First-principles data

r2SCAN on HSE06 geometries predicts that Nb replacing Al in sapphire (Al2O3) (-1 charge state, S = 3/2, symmetry close to C3) has a net spin on all the Al atoms of 0.11 electrons, a net spin on all the Nb atoms of 2.18 electrons and a net spin on all the O atoms of 0.71 electrons.

HSE06 hybrid DFT gives Si replacing Al adjacent to a N-site vacancy in wurtzite AlN (charge state -1, total spin 1/2, point group approx. Cs) a net spin on all the Al atoms of 0.64 electrons, a net spin on all the N atoms of 0.28 electrons and a net spin on all the Si atoms of 0.08 electrons.